First-principles data

Calculations on a neutral Au monovacancy in InAuNi2Sb (P3m1, #156) (45-atom supercell) with r²SCAN yield a density of states within about 0.4 eV of the Fermi level of 0.437 states/eV per atom.